## AlN (aluminium nitride), N monovacancy next to a S-for-N substitution (V_N–S_N), charge -1, spin 1/2, about C1 symmetry, nucleus: Al with 3 N at 1.94 to 1.97 Å, with the most spin
r2SCAN on HSE06 geometries results
remark: the isotropic part lacks core polarization
a_iso(²⁷Al): 359 MHz
²⁷Al anisotropic hyperfine constant b (A∥ = a + 2b): 18.0 MHz

## corundum (aluminum(III) oxide), La-for-Al substitution next to a C-for-O substitution (La_Al–C_O), charge +1, spin 1/2, about C1 symmetry, nucleus: Al with 4 O at 1.75 to 2.14 Å and 1 C at 1.94 Å, 1.94 Å from the atom with the most spin
r2SCAN on HSE06 geometries results
remark: this charge is never the stable one; the isotropic part lacks core polarization
a_iso(²⁷Al): 80.9 MHz
²⁷Al anisotropic hyperfine constant b (A∥ = a + 2b): 7.86 MHz